interstitial H near the interface of SiO2 on 4H-SiC(1-100) (0.9 Å into the amorphous SiO2 from interface 1, bonded to 1 O at charge +1, bonded to 1 O at charge -1) was studied in TASK (remark: one site in one model; shallow levels aren't counted; the H stays a proton, with its electrons on the stack's own atoms), where its stable charge state at the VBM of 4H-SiC equals 1 e and its q(E_F = E_C), 4H-SiC equals -1 e.